Simulation summary

| compound | symmetry | system | functional | remark | result |
|---|---|---|---|---|---|
| Ba6Y2W3O18 | R-3m | electron carriers | HSE06 + SOC | - | maximum power factor per unit relaxation time (PF/τ) at 300 K 19 ×10¹⁰ W/(m K² s); maximum power factor per unit relaxation time (PF/τ) at 600 K 24 ×10¹⁰ W/(m K² s); maximum power factor per unit relaxation time (PF/τ) at 900 K 24 ×10¹⁰ W/(m K² s) |
| TmAgSi | P-62m | free holes | r²SCAN + SOC | The undoped crystal's own electrons and holes change the coefficient by 10 μV/K or more up to 10²¹ per cm³ at 300 K, up to 10²¹ at 600 K and up to 10²¹ at 900 K, and the second set's often at heavier doping and lower temperature too. Those values, of which some even have their sign reversed, hang on the overlap, and on giving electrons and holes the same relaxation time. r2SCAN can close a real gap. In the DFT code and without spin-orbit coupling, HSE06 gives these bands no gap | maximum power factor per unit relaxation time (PF/τ) at 300 K 4.1 ×10¹⁰ W/(m K² s); maximum power factor per unit relaxation time (PF/τ) at 600 K 9.3 ×10¹⁰ W/(m K² s); maximum power factor per unit relaxation time (PF/τ) at 900 K 14 ×10¹⁰ W/(m K² s) |
| Ge2Sb2S5 | P-3m1 | electron carriers | r²SCAN + SOC | The undoped crystal's own electrons and holes change the coefficient by 10 μV/K or more up to 10²⁰ per cm³ at 300 K, up to 10²⁰ at 600 K and up to 10²¹ at 900 K, and the second set's often at heavier doping and lower temperature too. Those values hang on the overlap, and on giving electrons and holes the same relaxation time. r2SCAN can close a real gap. HSE06 gives these bands a gap of 0.07 eV | maximum power factor per unit relaxation time (PF/τ) at 300 K 8.6 ×10¹⁰ W/(m K² s); maximum power factor per unit relaxation time (PF/τ) at 600 K 17 ×10¹⁰ W/(m K² s); maximum power factor per unit relaxation time (PF/τ) at 900 K 21 ×10¹⁰ W/(m K² s) |
| chalcopyrite CdSnSb2 | - | free holes | r²SCAN + SOC | The undoped crystal's own electrons and holes change the coefficient by 10 μV/K or more up to 10¹⁹ per cm³ at 300 K, up to 10¹⁹ at 600 K and up to 10²⁰ at 900 K, and the second set's often at heavier doping and lower temperature too. Those values, of which some even have their sign reversed, hang on the gap, and on giving electrons and holes the same relaxation time. r2SCAN usually makes a gap too narrow | maximum PF/τ at 600 K with a Seebeck coefficient of at least 100 μV/K in magnitude 13 ×10¹⁰ W/(m K² s); maximum PF/τ at 900 K with a Seebeck coefficient of at least 100 μV/K in magnitude 28 ×10¹⁰ W/(m K² s) |